Simulation summary

| Formula | Symmetry | Functional | Remark | Formation energy per atom [eV atom⁻¹] |
|---|---|---|---|---|
| SrMgPt2Si2 | P-3m1 | OFR2 | doubtful: it includes the strain energy of another functional's geometry | -0.85 |